DFT results

Sc6NiSe2 [P-62m] / r²SCAN / bulk elastic modulus: 81 GPa